Simulation summary

Calculations on ScAgTi2O6 (I-42m) with DFT-PBE yield a computed lowest direct band-gap energy E_dir of 1.756 eV.

Calculations on rhombohedral SnGeSSe (R3m) with DFT-PBEsol (remark: doubtful: it relaxed to a cell whose proportions differ from the given one's by over 8%; without LO-TO splitting) yield a highest phonon wavenumber at q = 0 (without LO–TO splitting) of 204 cm⁻¹.

With DFT-PBEsol, we obtain for NaCl-type ScS a N(E) within ~0.2 eV of EF of 0.505 states/eV per atom and a Fermi-surface average of vF of 7.539 10⁵ m/s.

With DFT-PBEsol, we obtain for rhombohedral Co3PdSi4 (R3) (+1% biaxial strain in the (10-10) plane) an average volume per atom of 11.5 Å^3/atom.